Calculations on the (0001) surface plane of Ba$_{2}$Th$_{3}$CSb$_{3}$ [P6$_{3}$/mcm] with r2SCAN yield a work function Φ of 1.89 eV.

Calculations on Mg$_{2}$ZnBN$_{3}$ [P6$_{3}$/mmc] with r2SCAN yield a magnetic moment of 0.00 μB per atom.